{"compound": "monoclinic KMgCuSe2", "space_group": "P2/c, #13", "system": "at the lattice parameters of KMgCuS2", "method": "DFT-HSE06", "calculated minimum direct band gap [eV]": 3.126}
{"compound": "Sr2YRuO6", "space_group": "C2/m", "method": "DFT-r2SCAN", "enthalpy of formation [eV per atom]": -2.77}